Calculated properties

| formula | space group | case | method | result |
|---|---|---|---|---|
| cooperite (platinum monosulfide) | - | substitutional oxygen impurity at the sulfur site, in the growth that favours it most | r²SCAN with HSE06 band edges | charge-state 0 formation energy (EF at the VB maximum) 0.77 eV |
| Cu3O5Sr2(001) surface | Immm, orthorhombic | outermost layer Cu, subsurface O, from the bulk band edges | r2SCAN | ionization potential 4.94 eV |